DFT results

- gas-phase reaction Ta(OMe)5 + H2O → Ta(OH)(OMe)4 + MeOH: PBE0-D3(BJ) (remark: not checked against measurements) reaction enthalpy at 298 K 5.1 kJ/mol, reaction entropy at 298 K and 1 bar 8 J/(mol K)
- β-silicon nitride, point defect $\mathrm{Pt_{i}}$, charge -1, spin 1/2, about C3h symmetry, nucleus: N with 3 Si at 1.74 to 1.77 Å, 2.55 Å from the atom with the most spin, mean of 3 alike: r2SCAN on HSE06 geometries (remark: this charge is never the stable one; in a test radical the isotropic part was over 25% off the all-electron value) isotropic ¹⁴N hyperfine coupling a 14.8 MHz, axial ¹⁴N hyperfine coupling b (A∥ = a + 2b) 4.50 MHz
- gaseous AlH2I, name: dihydridoiodoaluminium: B2GP-PLYP-D3(BJ)//ωB97X-D3(BJ) vertical ionization energy 9.82 eV, adiabatic ionization energy 9.45 eV
- amorphous In-Ga-Zn oxide (In:Ga:Zn = 3:1:2), Zn atom (neighbours O at 1.90, 1.97 and 1.99 Å; nearest metal Ga at 2.68 Å; 1.96 Å from the defect) at an O vacancy (charge +1; the missing O was bonded to 1 In, 1 Ga and 2 Zn; nearest metals Ga at 1.9 Å, Zn at 2.0 Å, Zn at 2.4 Å, In at 2.6 Å and In at 3.4 Å): HSE06 on r2SCAN geometries (remark: a learned potential made the glass; this form is never the stable one in HSE06) net s spin on the atom (in its PAW sphere) 0.043 electrons, net p spin on the atom (in its PAW sphere) 0.053 electrons, net d spin on the atom (in its PAW sphere) 0.013 electrons